When the reaction [C2F3O2]* + HfCl4 → Cl* + [C2F3O2]HfCl3* at a full inhibitor layer of CF3COOH (bound by CF3COOH + OH* → C2O2F3* + H2O; 4.2 per nm²), less one molecule per cell, on amorphous HfO2 with 6.7 OH per nm² (1.19 nm² cell) is calculated with rev-vdW-DF2//r2SCAN+rVV10 (remark: not checked against measurements; one patch of a glass that a learned potential made), the reaction energy (from the separated reactants to the adsorbed products) is -0.21 eV.
We ran ωB97X-D3(BJ) on gaseous SI⁺ (triplet, cation of: sulfur monoiodide) and found that its Hirshfeld charge on the S atom is 0.38 e, its Hirshfeld charge on the I atom is 0.62 e, its Hirshfeld spin population on the S atom is 1.28 and its Hirshfeld spin population on the I atom is 0.72.